diffusion of the substitutional Cu–Al-vacancy pair along the Σ3 (111)[1-10] STGB of CsCl-type IrAl / RPBE (remark: not checked against measurements) / migration energy barrier in the [1-10] direction: 1.02 eV / migration energy barrier in the [11-2] direction: 1.02 eV / lowest-direction migration energy relative to bulk: -1.28 eV / migration barrier in the easiest direction minus the bulk's, plus the segregation energy: 1.00 eV
VN (space group P-6m2), vacancy-mediated zinc diffusion, on the N sublattice, in a pair with one N vacancy / RPBE on r2SCAN geometries (remark: not checked against measurements; an upper bound; a structure wasn't relaxed in its final electronic state; activation energies built on it missed their lab check) / in-plane migration barrier, (001) plane: 2.64 eV / upper bound on the migration barrier for three-dimensional diffusion: 3.77 eV / highest transition-state energy among the impurity hops, referenced to the ground-state impurity–vacancy complex: 0.32 eV
Ni2Si (space group Pnma), vacancy-mediated scandium diffusion, replacing nickel, paired with a nickel vacancy, b the shortest and c the longest axis / r²SCAN (remark: not checked against measurements; activation energies built on it missed their lab check) / diffusion barrier along [100]: 1.98 eV / upper estimate of the hopping barrier for two-dimensional migration within the (001) plane: 2.01 eV / upper bound on the migration barrier for three-dimensional diffusion: 2.29 eV / highest transition-state energy among the impurity hops, referenced to the ground-state impurity–vacancy complex: 1.98 eV
RhAl (space group Pm-3m), vacancy-mediated indium diffusion, on the Rh sublattice, in a pair with one Rh vacancy / PBEsol on r2SCAN geometries (remark: not checked against measurements; an upper bound; activation energies built on it missed their lab check) / 3D migration barrier: 3.43 eV / highest transition-state energy among the impurity hops, referenced to the ground-state impurity–vacancy complex: 1.03 eV
cubic Y2O3 (space group Ia-3), F migration by the vacancy mechanism, path: the lowest for long-range travel, on O's site, paired with a vacancy of O, charge +3 / PBEsol (remark: the pair may not be bound; not checked against measurements) / migration energy: 1.08 eV
diffusion of the pair of substitutional Ta and a vacancy on Al sites along the (211) twin boundary in θ-CuAl2 / RPBE (remark: not checked against measurements; a lower path may exist) / migration energy barrier in the [01-1] direction: 1.26 eV / activation energy for in-plane migration normal to [01-1]: 1.26 eV / lowest-direction migration energy relative to bulk: -0.09 eV / migration barrier in the easiest direction minus the bulk's, plus the segregation energy: -0.55 eV
diffusion of the pair of substitutional Si and a vacancy on Al sites along the coincidence interface of Al3Sc(111) with Ta-terminated WC-type TaN(0001), lattices matched 1:4 by surface cells, in-plane rotation 0°, TaN lattice strained to fit by -1.6% and -1.6% / r²SCAN (remark: this method missed its lab check; an idealized interface) / migration energy barrier in the [10-1] direction: 1.29 eV / migration energy barrier in the [-12-1] direction: 1.29 eV / lowest-direction migration energy relative to bulk: 0.12 eV / migration barrier in the easiest direction minus the bulk's, plus the segregation energy: 0.06 eV
TaSi2 (space group P6_222), vacancy-mediated tin diffusion, on the Si sublattice, in a pair with one Si vacancy / optB86b-vdW on r2SCAN geometries (remark: not checked against measurements; activation energies built on it missed their lab check) / diffusion barrier along [1-10]: 0.93 eV / upper bound on the migration barrier for three-dimensional diffusion: 1.12 eV / highest transition-state energy among the impurity hops, referenced to the ground-state impurity–vacancy complex: 0.63 eV
ScAl (space group Pm-3m), vacancy-mediated tantalum diffusion, on the Al sublattice, in a pair with one Al vacancy / optB86b-vdW on r2SCAN geometries (remark: not checked against measurements; the whole cell distorts, so it may depend on the cell's size; an upper bound; activation energies built on it missed their lab check) / 3D migration barrier: 2.68 eV / highest transition-state energy among the impurity hops, referenced to the ground-state impurity–vacancy complex: 2.14 eV
HfN (space group Fm-3m), Cd_{i} migration / RPBE on r2SCAN geometries (remark: not checked against measurements) / 3D migration barrier: 2.66 eV / dissolution energy of Cd at the rate-limiting saddle point (reference: bulk cadmium): 14.47 eV / E_int − E_min, with E_int for the true interstitial and E_min for the lowest-energy form, on a host site: 2.08 eV / interstitial migration energy E_m along a path that never takes a substitutional site: 0.58 eV
rutile GeO2, S_{i} migration, path: the lowest for long-range travel along one line, charge 0 / HSE06 (remark: not checked against measurements) / migration energy: 0.79 eV
NbAl3 (space group I4/mmm), vacancy-mediated copper diffusion, on the Al sublattice, in a pair with one Al vacancy / RPBE on r2SCAN geometries (remark: not checked against measurements; activation energies built on it missed their lab check) / in-plane migration barrier, (001) plane: 1.38 eV / upper bound on the migration barrier for three-dimensional diffusion: 1.41 eV / highest transition-state energy among the impurity hops, referenced to the ground-state impurity–vacancy complex: 1.38 eV
CaF2 (space group Fm-3m), Ag_{i} migration, path: the lowest for long-range travel, charge 0 / HSE06 (remark: not checked against measurements) / migration energy: 0.97 eV / volume of migration, defined as +∂E_m/∂p: 1.1 Å^3
MoP (space group P-6m2), Ti_{i} migration / optB86b-vdW on r2SCAN geometries (remark: not checked against measurements) / in-plane migration barrier, (001) plane: 0.70 eV / 3D migration barrier: 0.70 eV / dissolution energy of Ti at the rate-limiting saddle point (reference: bulk titanium): 6.21 eV
diffusion of the pair of substitutional Mg and a vacancy on Si sites in bulk MnP-type NiSi / PBEsol (remark: not checked against measurements) / E_m: 1.40 eV
diffusion of the O self-interstitial along the (001) twin boundary in monoclinic HfO2, q = -2 / PBEsol (remark: the same calculation in r2SCAN missed its lab check; no finite-size charge correction) / migration energy barrier in the [100] direction: 1.09 eV / migration energy barrier in the [010] direction: 1.09 eV / lowest-direction migration energy relative to bulk: 0.87 eV
ZrSi2 (space group Cmcm), W_{i} migration, c < a < b setting / RPBE on r2SCAN geometries (remark: not checked against measurements) / in-plane migration barrier, (010) plane: 3.12 eV / upper bound on the migration barrier for three-dimensional diffusion: 5.51 eV / dissolution energy of W at the rate-limiting saddle point (reference: bulk tungsten): 5.06 eV
V2N (space group P-31m), Ti_{i} migration / PBEsol on r2SCAN geometries (remark: not checked against measurements; a lower path may be missing) / 3D migration barrier: 1.51 eV / dissolution energy of Ti at the rate-limiting saddle point (reference: bulk titanium): 6.20 eV / interstitial migration energy E_m along a path that never takes a substitutional site: 1.06 eV
diffusion of the interstitial O along the (112)[1-10] symmetric tilt grain boundary in C11b WSi2 / RPBE (remark: not checked against measurements; some host atoms leave their sites in the lowest form) / migration energy barrier in the [1-10] direction: 0.93 eV / migration energy barrier in the [11-1] direction: 1.16 eV / lowest-direction migration energy relative to bulk: 0.05 eV / migration barrier in the easiest direction minus the bulk's, plus the segregation energy: -1.82 eV
Ni3Si (space group Pm-3m), vacancy-mediated scandium diffusion, starting from Sc_Ni + V_Ni, lowest-energy pair with Sc moved to the Si site / PBEsol on r2SCAN geometries (remark: not checked against measurements; an upper bound; activation energies built on it missed their lab check) / 3D migration barrier: 1.43 eV / highest transition-state energy among the impurity hops, referenced to the ground-state impurity–vacancy complex: 0.10 eV
RuSi (space group Pm-3m), vacancy-mediated indium diffusion, on the Ru sublattice, in a pair with one Ru vacancy / r²SCAN (remark: not checked against measurements; activation energies built on it missed their lab check) / 3D migration barrier: 3.46 eV / highest transition-state energy among the impurity hops, referenced to the ground-state impurity–vacancy complex: 3.46 eV
diffusion of the interstitial O along the coincidence interface of Si-terminated NiSi2(111) with Ti-terminated TiN(111), lattices matched 7:12 by surface cells, in-plane rotation 10.9°, TiN lattice strained to fit by -2.8% and -2.8% / PBEsol (remark: the same calculation in r2SCAN missed its lab check; an idealized interface) / migration energy barrier in the [-101] direction: 1.16 eV / migration energy barrier in the [1-21] direction: 1.16 eV / lowest-direction migration energy relative to bulk: 0.41 eV / migration barrier in the easiest direction minus the bulk's, plus the segregation energy: -1.48 eV
W2C (space group P-31m), vacancy-mediated sodium diffusion, on the W sublattice, in a pair with one W vacancy / PBEsol on r2SCAN geometries (remark: not checked against measurements; activation energies built on it missed their lab check) / 3D migration barrier: 3.71 eV / highest transition-state energy among the impurity hops, referenced to the ground-state impurity–vacancy complex: 3.54 eV
TiAlN2 (space group I4_1/amd), Cd_{i} migration, ordered phase of the alloy / RPBE on r2SCAN geometries (remark: not checked against measurements; a lower, disordered structure isn't counted) / diffusion barrier along [100]: 1.83 eV / 3D migration barrier: 2.40 eV / dissolution energy of Cd at the rate-limiting saddle point (reference: bulk cadmium): 13.52 eV
rhombohedral perovskite LaAlO3, As_{i} migration, path: the lowest for long-range travel, charge +3 / r²SCAN (remark: an unconfirmed saddle; not checked against measurements) / migration energy: 1.12 eV
Mo2C (space group Pbcn), Os_{i} migration, setting with a shortest and b longest / PBEsol on r2SCAN geometries (remark: not checked against measurements) / diffusion barrier along [001]: 0.54 eV / 3D migration barrier: 1.52 eV / dissolution energy of Os at the rate-limiting saddle point (reference: bulk osmium): 6.82 eV
diffusion of the pair of substitutional Mn and a vacancy on Ni sites along the Σ3 (111)[1-10] symmetric tilt grain boundary in CsCl-type NiAl / PBEsol (remark: not checked against measurements; a path might leave an antisite behind; a lower path may exist) / migration energy barrier in the [1-10] direction: 2.11 eV / migration energy barrier in the [11-2] direction: 2.11 eV / lowest-direction migration energy relative to bulk: -0.59 eV / migration barrier in the easiest direction minus the bulk's, plus the segregation energy: -0.86 eV
Hf (space group P6_3/mmc), vacancy-mediated niobium diffusion, on the Hf sublattice, in a pair with one Hf vacancy / optB86b-vdW on r2SCAN geometries (remark: not checked against measurements) / in-plane migration barrier, (001) plane: 0.74 eV / upper bound on the migration barrier for three-dimensional diffusion: 0.81 eV / highest transition-state energy among the impurity hops, referenced to the ground-state impurity–vacancy complex: 0.74 eV / solute–vacancy binding energy (positive = attractive): 0.09 eV
diffusion of the interstitial C along the coincidence interface of NiAl(110) with Ru(0001), 8:15 surface unit cells, twist angle 30°, in-plane strain in Ru of -0.2% and -2.2% / RPBE (remark: the same calculation in r2SCAN missed its lab check; an idealized interface) / migration energy barrier in the [001] direction: 1.69 eV / migration energy barrier in the [1-10] direction: 1.15 eV / lowest-direction migration energy relative to bulk: 0.74 eV / migration barrier in the easiest direction minus the bulk's, plus the segregation energy: -1.47 eV
TiSi (space group Pnma), Zr migration by the vacancy mechanism, on Ti's site, paired with a vacancy of Ti, axes b < c < a / RPBE on r2SCAN geometries (remark: not checked against measurements; activation energies built on it missed their lab check) / diffusion barrier along [010]: 3.24 eV / upper bound on the migration barrier for three-dimensional diffusion: 3.75 eV / highest transition-state energy among the impurity hops, referenced to the ground-state impurity–vacancy complex: 3.04 eV
Zr (space group P6_3/mmc), vacancy-mediated potassium diffusion, on the Zr sublattice, in a pair with one Zr vacancy / r²SCAN (remark: not checked against measurements) / 3D migration barrier: 1.05 eV / highest transition-state energy among the impurity hops, referenced to the ground-state impurity–vacancy complex: 1.05 eV / solute–vacancy binding energy (positive = attractive): 0.68 eV
TiB2 (space group P6/mmm), Mn migration by the interstitial mechanism / r²SCAN (remark: not checked against measurements) / in-plane migration barrier, (001) plane: 0.42 eV / upper bound on the migration barrier for three-dimensional diffusion: 1.94 eV